formula	space group	functional	remark	energy of mixing from ZrOTe and ZrOS in the P4/nmm structure [meV/atom]
tetragonal O4STe3Zr4	I4mm	r2SCAN+D3(BJ)	doubtful: the cell and its end members may not have kept one structure	34.34